Within r²SCAN+rVV10, a freestanding Hf0.5Zr0.5O2 membrane with (111) faces and 5 cation layers, derived from the monoclinic P21/c polymorph (Hf planes alternating with Zr planes, HCl coverage: 1 per 49 Å² cell on each face) (remark: not checked against measurements) is found to have a surface stress along the cell's 7.29 Å edge (positive if tensile) of 4.13 N/m, a surface stress perpendicular to the cell's 7.29 Å edge (positive if tensile) of 0.84 N/m and a magnitude of the shear surface stress along the cell's 7.29 Å edge of 1.02 N/m.